According to PBEsol ΔSCF on r2SCAN geometries, a chlorine–hydrogen defect pair (Cl_{S}–Hᵢ) in tungstenite (WS₂) (space group P6₃/mmc) (2H polytype, at the measured lattice, charge 0, atom: Cl with 2 W at 2.54 Å and 6 S at 2.81 to 3.24 Å, part of the defect) (remark: such values missed their lab check, which had only other elements) has a Cl 2p core-level shift with respect to Cl_S in the +1 charge state of -2.06 eV.

According to r2SCAN ΔSCF, a bismuth–chlorine defect pair (Bi_{Si}–Clᵢ) in Si (charge 0, atom: Cl with 1 Si at 2.09 Å and 1 Bi at 2.71 Å, part of the defect) (remark: such values missed their lab check, which had only other elements; one k-point can split like atoms by about 0.3 eV) has a Cl 2p core-level binding energy shift relative to interstitial Cl in charge state +1 of -1.48 eV, an initial-state contribution to the Cl 2p core-level shift relative to interstitial Cl in charge state +1 of -1.50 eV and a final-state component of the Cl 2p CLS (vs. Cl_i with q = +1) of 0.02 eV.

According to PBEsol ΔSCF on r2SCAN geometries, a chlorine–fluorine defect pair (ClO–FO) in α-Al₂O₃ (space group R3̄c) (charge 0, atom: Cl with 4 Al at 2.18 to 2.34 Å, 9 O at 2.65 to 2.81 Å and 1 F at 2.67 Å, part of the defect) (remark: such values missed their lab check, which had only other elements) has a Cl 2p core-level shift with respect to Cl_O in the +1 charge state of -0.56 eV.

According to PBEsol ΔSCF on r2SCAN geometries, a chlorine–vacancy defect pair (ClO–VO) in monoclinic ZrO₂ (charge +3, on the O site with 3 Zr at 2.05 to 2.16 Å, atom: Cl with 4 Zr at 2.51 to 2.86 Å and 6 O at 2.64 to 3.11 Å, part of the defect) (remark: such values missed their lab check, which had only other elements) has a Cl 2p core-level shift with respect to Cl_O in the +1 charge state of 0.68 eV.